1. Sc4SnN3 in P63/mmc: r2SCAN modulus of elasticity in shear 110 GPa, elastic modulus 265 GPa, Poisson's ratio σ 0.21, crystallographic density D_x 5.02 g/cm³, bulk modulus under hydrostatic loading 151 GPa, universal elastic anisotropy index 0.03
2. rhombohedral Au2In3Sn in R3m, No. 160: r2SCAN modulus of elasticity in shear 19.6 GPa, elastic modulus 53.7 GPa, Poisson's ratio σ 0.37, crystallographic density D_x 9.83 g/cm³, bulk modulus under hydrostatic loading 69.4 GPa, universal elastic anisotropy index 0.06
3. orthorhombic PbYCuS3 in Pnma, No. 62: r2SCAN modulus of elasticity in shear 30.7 GPa, elastic modulus 78.6 GPa, Poisson's ratio σ 0.28, crystallographic density D_x 5.79 g/cm³, bulk modulus under hydrostatic loading 58.8 GPa, universal elastic anisotropy index 0.43 [observed: PbYCuS3 (orthorhombic): density 5.818 g/cm³ (calculated from X-ray cell)]
4. orthorhombic CrMn3N in Pmn21, No. 31: r2SCAN modulus of elasticity in shear 73.1 GPa, elastic modulus 173 GPa, Poisson's ratio σ 0.18, crystallographic density D_x 6.18 g/cm³, bulk modulus under hydrostatic loading 90.4 GPa, universal elastic anisotropy index 0.14
5. tetragonal La2AgAl7 in P4mm, No. 99: r2SCAN modulus of elasticity in shear 45.8 GPa, elastic modulus 115 GPa, Poisson's ratio σ 0.25, crystallographic density D_x 4.51 g/cm³, bulk modulus under hydrostatic loading 77.1 GPa, universal elastic anisotropy index 0.18
6. orthorhombic Pd2PtAs in Cmcm, No. 63: r2SCAN modulus of elasticity in shear 27.0 GPa, elastic modulus 77.0 GPa, Poisson's ratio σ 0.43, crystallographic density D_x 12.9 g/cm³, bulk modulus under hydrostatic loading 169 GPa, universal elastic anisotropy index 1.5
7. tetragonal Y2CoRuSi2 in P-4m2, No. 115: r2SCAN modulus of elasticity in shear 69.2 GPa, elastic modulus 171 GPa, Poisson's ratio σ 0.24, crystallographic density D_x 6.00 g/cm³, bulk modulus under hydrostatic loading 106 GPa, universal elastic anisotropy index 0.59
8. cubic La6In2ON in Fm-3m, No. 225: r2SCAN+rVV10 modulus of elasticity in shear 44.2 GPa, elastic modulus 110 GPa, Poisson's ratio σ 0.24, crystallographic density D_x 6.89 g/cm³, bulk modulus under hydrostatic loading 72.0 GPa, universal elastic anisotropy index 0.02
9. orthorhombic BaPd2Ge2 in Cmcm, No. 63: r2SCAN modulus of elasticity in shear 23.8 GPa, elastic modulus 62.6 GPa, Poisson's ratio σ 0.31, crystallographic density D_x 7.07 g/cm³, bulk modulus under hydrostatic loading 52.1 GPa, universal elastic anisotropy index 4.6
10. orthorhombic Zr3CuO in Cmcm, No. 63: r2SCAN modulus of elasticity in shear 69.2 GPa, elastic modulus 180 GPa, Poisson's ratio σ 0.30, crystallographic density D_x 7.14 g/cm³, bulk modulus under hydrostatic loading 150 GPa, universal elastic anisotropy index 0.13
11. monoclinic CsLuW2O8 in P2/c, No. 13: r2SCAN modulus of elasticity in shear 31.0 GPa, elastic modulus 75.4 GPa, Poisson's ratio σ 0.22, crystallographic density D_x 7.45 g/cm³, bulk modulus under hydrostatic loading 36.1 GPa, universal elastic anisotropy index 1.9
12. tetragonal CaTi2O4 in I41/a, No. 88: r2SCAN+U modulus of elasticity in shear 35.7 GPa, elastic modulus 99.1 GPa, Poisson's ratio σ 0.39, crystallographic density D_x 3.75 g/cm³, bulk modulus under hydrostatic loading 147 GPa, universal elastic anisotropy index 4.0
13. orthorhombic Ta2Pt in Fmmm, No. 69: r2SCAN modulus of elasticity in shear 55.1 GPa, elastic modulus 154 GPa, Poisson's ratio σ 0.39, crystallographic density D_x 18.3 g/cm³, bulk modulus under hydrostatic loading 239 GPa, universal elastic anisotropy index 5.2
14. tetragonal Ta4Ir5Zn in P4/mmm, No. 123: r2SCAN modulus of elasticity in shear 102 GPa, elastic modulus 272 GPa, Poisson's ratio σ 0.33, crystallographic density D_x 18.9 g/cm³, bulk modulus under hydrostatic loading 272 GPa, universal elastic anisotropy index 0.33
15. orthorhombic Ir4Au2B3 in Amm2, No. 38: r2SCAN modulus of elasticity in shear 61.4 GPa, elastic modulus 170 GPa, Poisson's ratio σ 0.39, crystallographic density D_x 17.5 g/cm³, bulk modulus under hydrostatic loading 245 GPa, universal elastic anisotropy index 3.8
16. tetragonal La2Rh4SnAs3 in P-4m2, No. 115: r2SCAN modulus of elasticity in shear 38.8 GPa, elastic modulus 106 GPa, Poisson's ratio σ 0.37, crystallographic density D_x 8.90 g/cm³, bulk modulus under hydrostatic loading 135 GPa, universal elastic anisotropy index 1.4